According to LAK on r²SCAN geometries, an O atom (bonded to 3 In and 1 Zn; 2.49 Å from the defect) at an O vacancy (charge +2; the missing O was bonded to 3 In and 1 Zn; nearest metals In at 2.2 Å, Zn at 2.3 Å, In at 2.4 Å, In at 2.6 Å and Ga at 3.1 Å) in amorphous InGaZnO<sub>4</sub> (a-InGaZnO<sub>4</sub>) (remark: such values missed their lab check; a learned potential made the glass) has a quadrupole coupling C_Q of ¹⁷O of 2.76 MHz.
According to r²SCAN, an O atom (bonded to 2 In and 2 Zn; 3.49 Å from the defect) at interstitial H (charge +1; as a hydroxyl; nearest metals Zn at 2.2 Å, Zn at 2.3 Å, Zn at 2.4 Å, In at 2.8 Å and In at 2.9 Å) in non-crystalline In–Ga–Zn oxide with [In]:[Ga]:[Zn] = 5:1:6 (remark: such values missed their lab check; a learned potential made the glass) has a quadrupole coupling C_Q of ¹⁷O of -2.57 MHz and a field-gradient asymmetry η of 0.30.